Computed values

compound  space group  system  experimental value  method  remark  result
zincblende GaN  F-43m  -  GaN (hexagonal, P63mc): bulk modulus = 188 GPa  DFT (PBEsol)  -  K<sub>0</sub> 188 GPa
CoMn  R-3m  -  -  DFT (PBEsol)  doubtful  ρ<sub>calc</sub> 9.402 g/cc; average nearest-neighbour interatomic distance 2.415 Å; a-axis lattice constant 2.415 Å; cell length c 11.95 Å; average distance from the Mn site to its 12 nearest neighbors 2.423 Å
Pt2BeAg  Fm-3m  -  -  r2SCAN meta-GGA  -  average Fermi velocity 10.76 10⁵ m/s
HfPdTe<sub>4</sub>  P2/m  -  -  DFT (PBEsol)  doubtful: it includes the strain energy of another functional's geometry  formation enthalpy -0.46 eV/atom
Ge<sub>11</sub>Si  Cm  (010)-plane biaxial strain: +1%  -  Tersoff (force field)  -  strain-induced change in total energy 2.509 meV/atom; mean in-plane stress σ<sub>∥</sub> (positive = tensile) 1.742 GPa
CuAu-ordered AlGaN2  P-4m2  -  -  SevenNet-0 (machine-learned potential)  -  formation enthalpy -0.99 eV/atom
TiW<sub>3</sub>N<sub>2</sub>  Imm2  -  -  AM05  -  N(E) within ~0.2 eV of E<sub>F</sub> 0.358 states/eV per atom
B1 PbTe  -  -  smallest direct gap = 0.32 eV (rocksalt, 300 K, direct)  DFT (PBEsol)  -  calculated smallest direct gap 0.717 eV
Si<sub>3</sub>Ge<sub>2</sub>Sn  Imm2  -  -  r2SCAN meta-GGA  -  a-axis lattice constant 4.013 Å; unit-cell parameter b 4.031 Å; cell length c 17.15 Å; ρ<sub>calc</sub> 4.168 g/cc; average nearest-neighbour interatomic distance 2.435 Å; min. Sn–1NN distance 2.554 Å
L12 Ni<sub>3</sub>Si  -  at the lattice parameters of Ni<sub>3</sub>Ge  -  DFT (PBEsol)  -  largest local magnetic moment (spin contribution) 0.000 μ_B; ν<sub>H</sub> 0.275; polycrystalline longitudinal elastic wave velocity v<sub>l</sub> 6.404 km/s; isotropic aggregate V<sub>S</sub> 3.566 km/s; Θ<sub>D</sub> (elastic) 531.9 K
Ta<sub>2</sub>Ge  P-3m1  -  -  DFT (PBE)  -  N(E) within ~0.2 eV of E<sub>F</sub> 0.441 states/eV per atom; average Fermi velocity 3.716 10⁵ m/s
MoAs<sub>2</sub>  Pa-3  -  -  PET-OMat-S (machine-learned potential)  -  formation enthalpy 0.38 eV/atom